## rhombohedral indium gallium zinc oxide (R3m), Si dopant on a Zn site, ordered model, q = +2, n_def = 1×10²⁰ cm⁻³, without phonon-carrier scattering
r²SCAN + T-matrix and Boltzmann transport results
remark: this method missed its lab check on dopants that give free carriers; the defect's scattering is probably a little low; the real, disordered material conducts heat much less well
mean phonon-defect scattering rate (0.5 THz): 0.078 ns⁻¹
mean phonon-defect scattering rate (1 THz): 2.2 ns⁻¹

## tetragonal germanium dioxide, B at an interstitial site, 1E20 defects/cc, defect charge +3, free-carrier scattering off
PBEsol (partly with r²SCAN force constants) + T-matrix and Boltzmann transport results
remark: the same calculation in r2SCAN missed its lab check on dopants that give free carriers; the defect's scattering is probably a little low
mean phonon-defect scattering rate (1.5 THz): 1.1 ns⁻¹
mean phonon-defect scattering rate (2 THz): 3.2 ns⁻¹
mean phonon-defect scattering rate (3 THz): 19 ns⁻¹
mean phonon-defect scattering rate (4 THz): 90 ns⁻¹
mean phonon-defect scattering rate (6 THz): 110 ns⁻¹
mean phonon-defect scattering rate (8 THz): 110 ns⁻¹

## α-Ga2O3 (R-3c), Zn on Ga's site, charge +1, 2 unpaired electrons, no free-carrier scattering, 1e20 defects/cm³
r²SCAN + T-matrix and Boltzmann transport results
remark: this method missed its lab check on dopants that give free carriers; the defect's scattering is probably a little low; leaves out scattering by the defect's spin or reorientation; the change in the bonds probably reaches beyond the atoms calculated; sensitive to a small gap between the defect's levels
mean phonon-defect scattering rate (1.5 THz): 1.0 ns⁻¹
mean phonon-defect scattering rate (2 THz): 3.2 ns⁻¹
mean phonon-defect scattering rate (3 THz): 24 ns⁻¹
mean phonon-defect scattering rate (4 THz): 57 ns⁻¹
mean phonon-defect scattering rate (6 THz): 50 ns⁻¹
mean phonon-defect scattering rate (8 THz): 120 ns⁻¹

## zinc-blende Ge0.5Si0.5, C at an interstitial site, ordered structure, charge state +1, 1 unpaired electron, free-carrier scattering neglected, defect concentration 1 × 10²⁰ cm⁻³
HSE06 (partly with r²SCAN force constants) + T-matrix and Boltzmann transport results
remark: the same calculation in r2SCAN missed its lab check on dopants that give free carriers; leaves out scattering by the defect's spin or reorientation; from a small supercell, whose images affect the defect strongly; the real, disordered material conducts heat much less well
mean phonon-defect scattering rate (0.5 THz): 0.035 ns⁻¹
mean phonon-defect scattering rate (1 THz): 0.72 ns⁻¹
mean phonon-defect scattering rate (1.5 THz): 7.4 ns⁻¹
mean phonon-defect scattering rate (2 THz): 94 ns⁻¹
mean phonon-defect scattering rate (3 THz): 70 ns⁻¹
mean phonon-defect scattering rate (4 THz): 56 ns⁻¹

## wurtzite ZnO (P63mc), Sb on Zn's site, charge +2, 1 unpaired electron, no free-carrier scattering, 1e20 defects/cm³
r²SCAN + T-matrix and Boltzmann transport results
remark: this method missed its lab check on dopants that give free carriers; the defect's scattering is probably a little low; leaves out scattering by the defect's spin or reorientation
mean phonon-defect scattering rate (1.5 THz): 220 ns⁻¹
mean phonon-defect scattering rate (2 THz): 66 ns⁻¹
mean phonon-defect scattering rate (3 THz): 70 ns⁻¹
mean phonon-defect scattering rate (4 THz): 63 ns⁻¹

## diamond (carbon), substitutional Mg, neutral charge state, spin moment 2 μB, defect density 1×10²⁰ cm⁻³
PBEsol (partly with r²SCAN force constants) + T-matrix and Boltzmann transport results
remark: the same calculation in r2SCAN missed its lab check; leaves out scattering by the defect's spin or reorientation; rough, as its spin state depends on the k-points; sensitive to a small gap between the defect's levels
mean phonon-defect scattering rate (4 THz): 88 ns⁻¹
mean phonon-defect scattering rate (6 THz): 120 ns⁻¹
mean phonon-defect scattering rate (8 THz): 530 ns⁻¹
mean phonon-defect scattering rate (12 THz): 220 ns⁻¹
mean phonon-defect scattering rate (16 THz): 220 ns⁻¹
mean phonon-defect scattering rate (24 THz): 160 ns⁻¹

## 4H-silicon carbide (P6_3mc), As at an interstitial site, 4H host, 1×10²⁰ defects per cm³ in charge state +5, scattering by free electrons and holes omitted
PBEsol (partly with r²SCAN force constants) + T-matrix and Boltzmann transport results
remark: the same calculation in r2SCAN missed its lab check on dopants that give free carriers; the defect's scattering is probably a little low; from a small supercell, whose images affect the defect strongly
mean phonon-defect scattering rate (2 THz): 0.72 ns⁻¹
mean phonon-defect scattering rate (3 THz): 4.0 ns⁻¹
mean phonon-defect scattering rate (4 THz): 16 ns⁻¹
mean phonon-defect scattering rate (6 THz): 220 ns⁻¹
mean phonon-defect scattering rate (8 THz): 250 ns⁻¹
mean phonon-defect scattering rate (12 THz): 250 ns⁻¹